Simulation summary

Calculations on the band of the wag of NH2 bonded to two Si (one mode per cell) at the reacting site after the step N-MoCl4* + NH3 → N-MoCl3(NH2)* + HCl (earlier: MoCl5 binds at N-H and loses Cl as HCl; one surface proton had also moved) on β-Si3N4(0001) with 6.0 NH2/nm² and 6.0 NH/nm² (1.5 nm² cell) with rev-vdW-DF2 (remark: such values missed their lab check in r2SCAN+rVV10; the product may have lower forms) yield a harm. freq. of 1234 cm⁻¹.
With rev-vdW-DF2, we obtain for the band of the rock of PH2 bonded to Si (one mode per cell) at the reacting site after the step PH3(g) → PH2* + H* (at an adatom and the nearest rest atom (bare Si and bare Si)) on clean Si(111)-2×2 with adatoms (1.5 nm² cell) (remark: the product may have lower forms) a harm. freq. of 666 cm⁻¹.
Calculations on the band of the O-H stretch of OH bonded to Hf (the higher in wavenumber of 2 such; one mode per cell) at the reacting site after the step Hf-O-H* + SiH3(NiPr2) → Hf-O-SiH3* + HNiPr2 (earlier: HfCl4 binds at O-H and loses Cl as HCl, then H2O replaces the grafted group's Cl with OH, releasing HCl (three times)) on α-cristobalite SiO2(101) surface with 4.9 single silanol groups per nm² (1.6 nm² cell) with rev-vdW-DF2 (remark: such values missed their lab check in r2SCAN+rVV10; the product may have lower forms) yield a harm. freq. of 3728 cm⁻¹.
Calculations on the band of the umbrella of CH3 bonded to Si (3 modes per cell) at the reacting site after the step O-H* + SiMe3Cl → O-SiMe3* + HCl on hydroxylated α-Al2O3(0001) surface with 15.3 bridging OH groups per nm² (1.4 nm² cell) with DFT-PBEsol (remark: such values missed their lab check in r2SCAN+rVV10; the product may have lower forms) yield an intensity-weighted band centre (harmonic) of 1186 cm⁻¹.
Calculations on the band of the O-C stretch of C bonded to Mo and O (the lower in wavenumber of 2 such; one mode per cell) at the reacting site after the step Mo(CO)6 → Mo(CO)5* + CO on hydroxylated monoclinic HfO2(-111), with 2.3 terminal OH and 2.3 bridging OH per nm² (1.3 nm² cell) with rev-vdW-DF2 (remark: such values missed their lab check in r2SCAN+rVV10; the product may have lower forms) yield a harm. freq. of 1839 cm⁻¹.
With HSE06 at r²SCAN's lattice, we obtain for the C-Al pair (C_i–Al_Si) in 4H-silicon carbide (4H polytype, charge -1, Cs symmetry, local vibrational mode: the 2nd highest of 2, in a phonon gap) (remark: its lab check passed, but had no case like this) a harm. freq. of 661 cm⁻¹.